DFT results

r2SCAN+rVV10 gives Al(NEt2)3 adsorbed on bare Cu(111) (coverage 0.67 per nm², intact) a shortest bond length between an Al atom of the adsorbate and an Cu atom of the surface of 2.58 angstrom, a shortest bond length between an N atom of the adsorbate and an Cu atom of the surface of 2.17 angstrom, a maximum change in Al–N bond length upon adsorption of 0.122 angstrom, a maximum change in C–N bond length upon adsorption of 0.028 angstrom and a maximum change in C–H bond length upon adsorption of 0.012 angstrom.
rev-vdW-DF2 predicts that Al(CH3CH(CH2)CH3)(Me-amd) adsorbed on Al-terminated θ-CuAl2(001) (Me-amd: N,N'-dimethylacetamidinate) has a closest Al(ads)–Cu(surf) contact of 2.59 angstrom, a shortest bond between an Al atom of the adsorbate and an Al atom of the surface of 2.81 angstrom, a closest N(ads)–Al(surf) contact of 1.92 angstrom, a closest C(ads)–Al(surf) contact of 2.14 angstrom, an Al-C bond length of the adsorbed species of 1.99 angstrom and a maximum C–C bond distance in the adsorbate of 1.54 angstrom.